First-principles data

acid ionization of [Ga(C2H8N2)(H2O)4]³⁺ in water to H⁺ and the conjugate base [Ga(C2H8N2)(OH)(H2O)3]²⁺, ligand, in any protonation state: ethylenediamine by r2SCAN-D4/SMD//B3LYP-D4 with no outer waters and a literature proton hydration energy (remark: the same calculation in ωB97M-V/SMD missed its lab check; the method's mean absolute error on like measurements is 4.0 log units) → pK_a at 25 °C -1.9
Si(100)-(2×1)-H phase with all dimers doubly occupied as H–Si–Si–H, band of the Si-H stretch of SiH bonded to three Si (2 modes per cell) at the reacting site after the step Si-H* + Si(nPr)Cl3 → Si-Si(nPr)Cl2* + HCl, 1.2 nm² cell by r2SCAN+rVV10 (remark: the product may have lower forms) → average interatomic distance in the bonds that stretch 1.489 angstrom, interatomic force constant along the bond axis, from the Cartesian Hessian 16.4 eV/Å²
amorphous Ga-Zn-O with Ga:Zn = 1:1, O atom (bonded to 3 Ga and 1 Zn; to 2 Ga and 1 Zn without the defect; 2.72 Å from the defect) at an O vacancy holding one H (charge -1; as H on metal; the missing O was bonded to 2 Ga and 2 Zn; nearest metals Zn at 1.9 Å, Ga at 2.1 Å, Ga at 2.1 Å, Zn at 2.2 Å and Zn at 3.2 Å) by r2SCAN (remark: such values missed their lab check; a learned potential made the glass; metals trap two of the electrons, and in HSE06 such forms are almost never as stable as charge +1) → ¹⁷O NMR quadrupolar coupling parameter C_Q -3.94 MHz, EFG asymmetry parameter η 0.38
an N dangling bond (backed by two Si) near the interface of Si3N4 on the polar faces of GaN, 1.8 Å into the amorphous Si3N4 from interface 2, the N face, (000-1), of GaN against Si3N4, total charge 0, reaction: N-H → bare N + H on a nearby anion by r2SCAN + harmonic transition-state theory (remark: one path at one site in one model; only H's modes are counted; no tunnelling; not checked against measurements) → hydrogen/deuterium rate ratio of the forward reaction at 125 °C 3.8, hydrogen/deuterium rate ratio of the forward reaction at 400 °C 2.4, kH/kD for the reverse reaction at 125 °C 4.0, kH/kD for the reverse reaction at 400 °C 2.4
Ru(0001) (clean surface), reaction MoO2Cl2 → MoO2Cl* + Cl* at a full inhibitor layer of butanal (bound by butanal → C4H7O* + ½ H2; 3.8 per nm²), less one molecule per cell,, 1.57 nm² cell by optB88-vdW//r2SCAN+rVV10 (remark: not checked against measurements; the inhibitors move aside, over an unknown barrier) → energy of the adsorbed products relative to the separated reactants -2.71 eV
tetragonal (P42/nmc) phase of Hf0.5Zr0.5O2 doped with Zn on 9.38% of cation sites, with 4.69% of the O sites vacant for charge compensation, stress-free, one quasi-random Zr15Hf14Zn3O61 cell by PBEsol (remark: not checked against measurements; the tetragonal cell is distorted, and is tetragonal only on average) → tr(ε∞)/3 5.21
C (space group #227), nitrogen at a substitutional site next to an interstitial hydrogen atom, charge 0, C3v symmetry, local vibrational mode: the 2nd highest of 2, a bend or wag of H across its bonds to C and N, 2-fold degenerate by PBEsol at r2SCAN's lattice → harmonic wavenumber 1391 cm-1
zincblende CSi, V_Si, charge +2 by PBEsol (remark: rough, as its electronic state depends on the k-points; a lower structure may have been missed; this charge state may not be the stable one) → vacancy–C distance (4 nearest C atoms) 2.11 angstrom
H-decorated O vacancy near the interface of amorphous Al2O3 on amorphous In3GaZn2O8, 2.6 Å into the amorphous In3GaZn2O8 from interface 1 by HSE06 (remark: one site in one model; the defect moves or rebonds away from this site; a lower structure may be missing; the passivant doesn't stay bonded at the defect; includes a wider rearrangement of the stack; its depth differs with its charge; not checked against measurements) → energy gain on capture of a free H atom (positive if bound), Fermi level at the a-In3GaZn2O8 valence band maximum 5.78 eV, hydrogen binding energy (positive when bound, relative to the free atom) for a midgap Fermi level in amorphous In3GaZn2O8 4.65 eV
gas-phase negative ion formation via e⁻ + AlClBr → AlCl + Br⁻ by PBE0-D3(BJ)//ωB97X-D3(BJ) (remark: not checked against measurements) → thermochemical threshold at 0 K -0.79 eV
dissociation of [Co(C2H4NO2)(H2O)4]⁺ into [Co(C2H4NO2)(OH)(H2O)3] and H⁺ in aqueous solution, ligand, in any protonation state: glycinate by PBE0-D3(BJ)/SMD//B3LYP-D4 with 12 explicit outer waters (remark: the same calculation in ωB97M-V/SMD missed its lab check; the method's mean absolute error on like measurements is 2.2 log units) → pK_a at 25 °C 7.6
La4B4Cl5 (space group C2/m), r2SCAN structure, axes b < c < a by r2SCAN + Boltzmann transport with a constant mean free path (remark: not checked against measurements) → orbital contribution to the transverse MR ratio (3-axis avg., B·λ = 100 T·nm) 1.7 %, orbital contribution to the transverse MR ratio (3-axis avg., B·λ = 1000 T·nm) 60 %, longitudinal orbital MR ratio [ρ(B) − ρ(0)]/ρ(0) at Bℓ = 100 T nm, three-axis mean 1.2 %, longitudinal orbital MR ratio [ρ(B) − ρ(0)]/ρ(0) at Bℓ = 1000 T nm, three-axis mean 24 %
isolated system of one neutral chlorine atom and one neutral antimony atom, lowest electronic state found, head-on collision, by centre-of-mass energy by scalar-relativistic ωB97M-V (remark: not checked against measurements) → minimum interatomic separation R_min in a collision at 1000 eV 0.587 angstrom, minimum interatomic separation R_min in a collision at 3000 eV 0.3947 angstrom
the aqueous cleavage of the Si-C bond of Si(CH3)3-CH3 (a cluster model of a low-k organosilicate) by OH⁻, 3 further explicit waters, etchant at 1 mol/L, direct path with no adduct by DLPNO-CCSD(T)/CBS//B3LYP-D4 plus ωB97M-V/SMD solvation (remark: this method missed its lab check; B3LYP-D4 and ωB97M-V disagree, so the saddle may be misplaced) → Gibbs free energy barrier at 25 °C (largest rise from the reactants or any preceding minimum) 176.3 kJ/mol, base-10 logarithm of the per-bond Eyring rate in s⁻¹ at 25 °C and an etchant concentration of 1 mol L⁻¹ -18.1
an isolated pair of neutral Rh and Cd atoms, lowest electronic state found, relative to the separate atoms by scalar-relativistic ωB97M-V (remark: not checked against measurements) → interaction energy at a separation of 1.4 Å 42.35 eV, interaction energy at a separation of 1.5 Å 27.53 eV, interaction energy at a separation of 1.6 Å 17.62 eV, interaction energy at a separation of 1.8 Å 6.725 eV, interaction energy at a separation of 2 Å 1.852 eV, interaction energy at a separation of 2.2 Å -0.192 eV
reactant complex of the gas-phase oxygen transfer MoCl4 + N2O → MoOCl4 + N2, triplet by ωB97X-D3(BJ) → length of the N–O bond that is cleaved in the reaction 1.20 angstrom, MBO(N–O) for the bond broken during the reaction 1.47, Mo–O separation for the bond created by the reaction 2.52 angstrom, MBO(Mo–O) for the bond formed during the reaction 0.16